DFT results

Pb$_3$La$_3$TlGa$_2$ [P3] by WC => electronic DOS in a window of about ±0.2 eV centered on the Fermi energy 0.668 states/eV per atom